DFT results

Zn at the coincidence interface of Ru(0001) with β-Si3N4(0001) (one solute atom per 1.58 nm², matched at 25:3 surface cells, rotated by 30°, Si3N4 strained by 2.6% and 2.6%) was studied in DFT (r2SCAN) (remark: not checked against measurements; an idealized interface, with no sites tried inside the Si3N4), where its segregation energy at the most stable site, relative to a substitutional site in bulk Ru (negative = favorable segregation) equals -1.13 eV. Within rev-vdW-DF2, interstitial S inside the layer in free-standing monolayer GaS (remark: one charge is never the lowest in HSE06 (negative U); its spin or shape changed in this method; such values missed their lab check) is found to have a (+1/+2) double donor level above the valence band of -0.67 eV, a (+1/+2) double donor level below the conduction band of 3.10 eV, a vacuum-referenced (+2/+1) charge transition level of -7.12 eV, a (0/+1) donor level above the valence band of -0.28 eV, a (0/+1) donor level below the conduction band of 2.71 eV and a vacuum-referenced (+1/0) charge transition level of -6.73 eV. the ligand dissociation step Ru(acac)(CO)(ad) → acac(ad) + Ru(CO)(ad) on the (0001) facet of Ru (acac: acetylacetonate) was studied in r²SCAN+rVV10//rev-vdW-DF2 (remark: the same calculation in rev-vdW-DF2 missed its lab check; DFT didn't follow the whole path), where its reaction barrier measured from the adsorbed reactant equals 0.65 eV. polar Pca2₁ HfO2 with cation-site fractions of 6.25% La and 6.25% Nb (σ = 0, Hf28La2Nb2O64 SQS (one configuration), homogeneous P reversal through Pbcm, O anions traversing the metal planes) was studied in HSE06 on r²SCAN+rVV10 geometries (remark: not checked against measurements), where its activation barrier for ferroelectric switching equals 174.2 meV per formula unit. HCHO adsorbed on Si(111)-(1×1)-H with monolayer H termination of the top Si atoms (adsorbed without dissociation, 0.87/nm²) was studied in r²SCAN+rVV10, where its closest-contact distance between adsorbate C and surface H atoms not bonded to each other equals 2.58 Å, its largest-magnitude change in C-O bond length on adsorption (signed) equals 0.002 Å and its largest-magnitude change in C-H bond length on adsorption (signed) equals 0.001 Å. The reaction N-H* + Ge2H6 → N-GeH2(GeH3)* + H2 on a-Si3N4 with 4.3 NH2/nm² and 4.3 NH/nm² (1.16 nm² supercell) was studied in rev-vdW-DF2//r²SCAN+rVV10 (remark: not checked against measurements; its edge-sharing tetrahedra may be unusually reactive; one patch of a glass that a learned potential made; the slab has a lower form), where its energy change of reaction from isolated reactants to adsorbed products equals -0.18 eV, its ΔE, separated reactants → separated products equals -0.07 eV and its desorption energy of the gaseous by-product equals 0.10 eV. Fe_{Hf} in baddeleyite-type hafnium dioxide (total magnetic moment 4 μB for q = 0 and 5 μB for q = -1) was studied in HISS (remark: the spin is unsure), where its ΔQ (0/-1) equals 2.52 amu^½ Å and its maximum atomic displacement between charge states 0 and -1 equals 0.20 Å. a shorted capacitor of polar (Pca21) Hf0.5Zr0.5O2 (001) between Mo(110) electrodes (8 cation planes thick, ordered alloy, bcc Mo strained to fit the film, abrupt single-domain model, polarization counted from cubic fluorite, with 1 O added for each outermost cation at its top interface, polarized away from the top interface, planes counted from the interface that the polarization points away from) was studied in r²SCAN+rVV10 (remark: not checked against measurements), where its plane-resolved DOS at E = EF in cation plane no. 1 equals 0.029 per eV per cation, its plane-resolved DOS at E = EF in cation plane no. 2 equals 0.0015 per eV per cation, its plane-resolved DOS at E = EF in cation plane no. 3 equals 0.00011 per eV per cation, its plane-resolved DOS at E = EF in cation plane no. 4 equals 1e-05 per eV per cation, its plane-resolved DOS at E = EF in cation plane no. 5 equals 4.6e-05 per eV per cation and its plane-resolved DOS at E = EF in cation plane no. 6 equals 0.00062 per eV per cation. Within r²SCAN on r²SCAN+rVV10 geometries, a surface Si atom (bonded to 3 O, and to F of the adsorbate; 1.6 Å below the adsorbate-free surface's top heavy atom) beside reacted NF3 (split into CH3F2N (with CH3 from the slab, with no bond to the surface) and F (on Si)) on amorphous SiO2 surface at a coverage of 4.1 Si-CH3 groups per nm² (adsorbate coverage of 0.69 per nm²) (remark: one small patch, and a learned potential made the glass; other products may be lower) is found to have a Si Bader charge (ground state) of 3.22 e and a net Bader charge of the core-ionized silicon atom, core-hole charge included of 3.49 e. Within harmonic transition-state theory on r²SCAN+rVV10//rev-vdW-DF2, the bond scission of adsorbed W(CH3)6 that gives W(CH2)(CH3)5* and H* on tungsten (110) (remark: the same calculation in rev-vdW-DF2 missed its lab check on barriers; a reactant or product has no intact minimum) is found to have a 200 °C forward rate constant, log10(k/s⁻¹) of 9.1, a 300 °C forward rate constant, log10(k/s⁻¹) of 9.7, a 400 °C forward rate constant, log10(k/s⁻¹) of 10.1 and a log10 of the reaction probability per incident gas molecule at 300 °C of 0.0. Within HSE06 ΔSCF on r²SCAN geometries, an O atom (neighbours Ga at 1.91 Å (which has 4 O), Ga at 1.96 Å (5 O), Ga at 1.97 Å (3 O), In at 2.47 Å (6 O); 3.25 Å from the defect) at an O vacancy (charge 0; the missing O was bonded to 1 Ga and 3 Zn; nearest metals Ga at 1.5 Å, Zn at 1.5 Å, Zn at 2.6 Å, Zn at 2.7 Å and Ga at 3.6 Å) in InGaZnO4 in the amorphous phase (remark: not checked against measurements; a learned potential made the glass) is found to have an O 1s core-level binding energy shift relative to the O average in the defect-free film of 0.11 eV. Within r²SCAN on r²SCAN+rVV10 geometries, the reaction Sn-O + HF → Sn-F + H-O of one molecule with one Sn-O bond in SnO2 glass (single reaction site picked for a low TS: breaking bond 1.93 Å, first shell of attacked Sn 5 O, first shell of leaving O 2 Sn, angle at leaving atom 141°) (remark: the same calculation in r2SCAN+rVV10 missed its lab check on reaction energies; a learned potential made the glass; other bonds change too; the search is unsure in glasses with a metal; the molecule falls apart with no barrier; the attacked bond doesn't fully break) is found to have a reaction energy relative to the gas-phase molecule and the pristine glass (negative = exothermic) of -1.46 eV. Within CCSD(T)//ωB97X-D3(BJ), the splitting of a free SnH2Cl molecule into neutral SnH2 and Cl fragments (remark: not checked against measurements) is found to have a bond cleavage energy at 0 K of 2.78 eV. The reaction O-H* + ZrCl4 → O-ZrCl3* + HCl (first ligand exchange) on hydroxylated α-Al2O3(0001) surface (15.3 bridging OH nm⁻²) (1.37 nm² surface cell) was studied in rev-vdW-DF2//r²SCAN+rVV10 (remark: not checked against measurements; other bonds change too), where its energy of reaction between isolated reactants and isolated products equals -1.51 eV, its E_rxn with the gaseous product still adsorbed, relative to the separated reactants equals -2.16 eV and its desorption energy of the gaseous product equals 0.66 eV. Within r²SCAN+rVV10, polar orthorhombic (Pca21) ZrO2 with uncompensated vacancies on 6.25% of the O sites (stress-free, Zr32O60 cell) (remark: not checked against measurements) is found to have a calculated E_gap (counting any defect levels) of 1.40 eV. An O atom (bonded to 4 In; 3.85 Å from the defect) at interstitial H (charge -1; as a hydroxyl; nearest metals In at 2.5 Å, In at 2.5 Å, In at 2.6 Å, In at 2.8 Å and In at 2.8 Å) in In2O3 in the amorphous phase was studied in DFT (r2SCAN) (remark: such values missed their lab check; a learned potential made the glass; it may ionize in a larger cell; metals trap two of the electrons, and in HSE06 such forms are almost never as stable as charge +1; includes a lasting rearrangement of the glass), where its ¹⁷O QCC (C_Q) equals 2.66 MHz and its EFG tensor asymmetry equals 0.79.